Simulation summary

1. inward diffusion of H at the Ru(10-10) surface, the most weakly bound atom of an adsorbed layer of 10.1 H atoms/nm² (7 per cell), with the others left on the surface, from its most stable site up to 2.15 Å deep to that 2.15 to 4.3 Å deep, no tunneling: rev-vdW-DF2 + harmonic transition-state theory (remark: not checked against measurements; the saddle leads to a state with another adatom moved) log10 of the rate coefficient in 1/s at 200 °C 5.4, log10 of the rate coefficient in 1/s at 300 °C 6.7, log10 of the rate coefficient in 1/s at 400 °C 7.7